First-principles data

| crystal | space group | system | method | remark | result | observed |
|---|---|---|---|---|---|---|
| ordered In0.5Al0.5Se | R3m | - | GGA-PBEsol | - | elastic stiffness coefficient c44 27.80 GPa; ν_H 0.260; polycrystalline P-wave velocity 4.062 km s⁻¹; transverse wave speed c_T in a polycrystalline solid 2.314 km s⁻¹; Debye characteristic temperature from elastic data 271.0 K | - |
| ordered In0.5Ga0.5P0.5As0.5 | P3m1 | - | GGA-PBEsol | - | Debye characteristic temperature from elastic data 307.2 K | - |
| Au2NiIn | I-4m2 | - | SevenNet-0 (machine-learned potential) | - | atomic volume 17.1 Å³ per atom | - |
| Al3GaBAs5 | R3m | +1.5% biaxial strain in the (0001) plane | HSE | without LO-TO splitting | highest Γ-point phonon frequency 647 cm⁻¹ | - |
| Zr5Co | P4/mmm | - | EAM (force field) | - | atomic volume 20.7 Å³ per atom | - |
| In4AlAs4Sb | R3m | - | HSE | - | computed minimum direct energy gap 0.487 eV; orientationally averaged effective hole mass (harmonic average) 0.092 m_e | - |
| Al3Ir2Ca | P4/mmm | - | rev-vdW-DF2 | without LO-TO splitting | highest Γ-point phonon frequency 402 cm⁻¹ | - |
| GaAl5 | Cmmm | - | GGA-PBEsol | - | heat of formation 0.01 eV atom⁻¹ | - |
| Ni4PtZr | F-43m | - | rSCAN | doubtful: it includes the strain energy of another functional's geometry | heat of formation -0.51 eV atom⁻¹ | - |
| CaB2S4 | Cccm | - | HSE | - | CBM effective mass 0.60 m_e | - |
| NiIr4 | R-3m | -1% biaxial strain in the (0001) plane | HSE | - | computed band gap 0.00 eV | - |
| ordered Mg0.2Cd0.8Te | Imm2 | - | PET-OMat-S (machine-learned potential) | - | compression modulus 35 GPa | - |
| rock-salt MgSe | Fm-3m | -2.25% uniaxial strain along [111], other dimensions held | r²SCAN | - | average nearest-neighbor distance 2.712 Å; shortest Se–neighbor distance in the first coordination shell 2.712 Å; longest Se bond length in the first coordination shell 2.712 Å | - |
| Nb5ZrN6 | R32 | - | DFT-LDA | - | computed band gap 0.00 eV | - |
| AgNi5 | P4/mmm | on the lattice of Pd5Ag | HSE | - | computed band gap 0.00 eV | - |
| L12 InPt3 | Pm-3m | +2.4% uniaxial strain along [001] | r²SCAN | - | D_calc 17.86 g/cm3; average nearest-neighbor distance 2.814 Å; shortest In–neighbor distance in the first coordination shell 2.814 Å; longest In bond length in the first coordination shell 2.861 Å; average lateral strain -0.854 % | unstrained InPt3 (yixunite, Pm-3m): density = 18.33 g/cm³ |